compound & space group & method & result \\
\hline
Ti2Pt2NiCuAl2 & P-4m2 & r2SCAN & ΔEf -0.8 eV/atom \\
ordered Cd0.5Hg0.5C2N2Se1.5S0.5 & #1 & HSE06 & computed energy band gap 3.3 eV \\
Mo3PdSe8 & #148 & LDA & near-Fermi-level density of states (DOS, window half-width ≈ 0.4 eV) 0.771 states/eV per atom; spin polarisation of the electronic states near the Fermi level -6.67 %; highest spin magnetic moment among all atomic sites 0.918 μ_B \\
RbBC & P63/mmc & HSE06 & computed Eg^dir 1.134 eV \\